With HSE06, we obtain for Al on Si's site next to In on Si's site in diamond cubic Si (space group Fd-3m) (in its lowest form at each charge) (remark: the pair may not be bound; a charge isn't stable at this strain) a formation energy change ΔE_form at the VBM for defect charge -2 and a -1.5% hydrostatic change in cell volume of 152 meV, an E_f(ε) − E_f(0) for charge state q = -2 with E_F at the VBM, biaxial strain ε = -2% in the (001) plane, most favorable orientation of 50 meV, an E_f(ε) − E_f(0) for charge state q = -2 with E_F at the VBM, biaxial strain ε = +2% in the (001) plane, most favorable orientation of -602 meV, a formation enthalpy change of the defect in charge state -2 with uniaxial loading along [110] to -1% strain, preferred orientation, Fermi energy at the valence-band edge of -92 meV and a formation enthalpy change of the defect in charge state -2 with uniaxial loading along [110] to +1% strain, preferred orientation, Fermi energy at the valence-band edge of -143 meV.